Computed values

[PBEsol (partly with r2SCAN force constants) + T-matrix and Boltzmann transport] zinc-blende BP (F-43m), Mo on B's site, charge +1, 2 unpaired electrons, no free-carrier scattering, 1e20 defects/cm³, 300 K, relaxation-time approximation (remark: the same calculation in r2SCAN missed its lab check on dopants that give free carriers; leaves out scattering by the defect's spin or reorientation; from a small supercell, whose images affect the defect strongly): frequency up to which the spectral thermal conductivity integrates to 50% of κ_lat = 4.8 THz, cutoff phonon mean free path for 50% accumulation of κ_lat = 120 nm
[r2SCAN + T-matrix and Boltzmann transport] B1 MgO, phosphorus interstitial, charge +3, no free-carrier scattering, 1e20 defects/cm³, 300 K, relaxation-time approximation (remark: this method missed its lab check on dopants that give free carriers; the defect's scattering is probably a little low): frequency up to which the spectral thermal conductivity integrates to 50% of κ_lat = 4.8 THz, cutoff phonon mean free path for 50% accumulation of κ_lat = 22 nm
[HSE06 (partly with r2SCAN force constants) + T-matrix and Boltzmann transport] c-BN, phosphorus substituting for boron, charge +1, 1 unpaired electron, no free-carrier scattering, 1e20 defects/cm³, 300 K, relaxation-time approximation (remark: the same calculation in r2SCAN missed its lab check on dopants that give free carriers; the defect's scattering is probably a little low; leaves out scattering by the defect's spin or reorientation): frequency up to which the spectral thermal conductivity integrates to 50% of κ_lat = 7.2 THz, cutoff phonon mean free path for 50% accumulation of κ_lat = 480 nm
[PBEsol (partly with r2SCAN force constants) + T-matrix and Boltzmann transport] bixbyite In2O3 (Ia-3), vacancy on the O sublattice, neutral, 1e20 defects/cm³, 300 K, relaxation-time approximation (remark: the same calculation in r2SCAN missed its lab check; a lower structure may have been missed; this charge state may not be the stable one): frequency up to which the spectral thermal conductivity integrates to 50% of κ_lat = 1.2 THz, cutoff phonon mean free path for 50% accumulation of κ_lat = 100 nm
[r2SCAN + T-matrix and Boltzmann transport] B3 AlAs, lanthanum substituting for aluminum, neutral, 1e20 defects/cm³, 300 K, relaxation-time approximation (remark: this method missed its lab check): frequency up to which the spectral thermal conductivity integrates to 50% of κ_lat = 2.9 THz, cutoff phonon mean free path for 50% accumulation of κ_lat = 60 nm
[PBEsol (partly with r2SCAN force constants) + T-matrix and Boltzmann transport] 4H-SiC, indium substituting for carbon, 4H polytype, hexagonal (h) C site, charge +2, 3 unpaired electrons, no free-carrier scattering, 1e20 defects/cm³, 300 K, relaxation-time approximation (remark: the same calculation in r2SCAN missed its lab check on dopants that give free carriers; the defect's scattering is probably a little low; leaves out scattering by the defect's spin or reorientation; from a small supercell, whose images affect the defect strongly): frequency up to which the spectral thermal conductivity integrates to 50% of κ_lat = 4.5 THz, cutoff phonon mean free path for 50% accumulation of κ_lat = 200 nm
[PBEsol (partly with r2SCAN force constants) + T-matrix and Boltzmann transport] B3 AlP, indium substituting for aluminum, neutral, 1e20 defects/cm³, 300 K, relaxation-time approximation (remark: the same calculation in r2SCAN missed its lab check): frequency up to which the spectral thermal conductivity integrates to 50% of κ_lat = 3.4 THz, cutoff phonon mean free path for 50% accumulation of κ_lat = 86 nm
[r2SCAN + T-matrix and Boltzmann transport] wurtzite ZnO (P63mc), vacancy on O's site, neutral, 1e20 defects/cm³, 300 K, relaxation-time approximation (remark: this method missed its lab check; a lower structure may have been missed; this charge state may not be the stable one): frequency up to which the spectral thermal conductivity integrates to 50% of κ_lat = 1.8 THz, cutoff phonon mean free path for 50% accumulation of κ_lat = 130 nm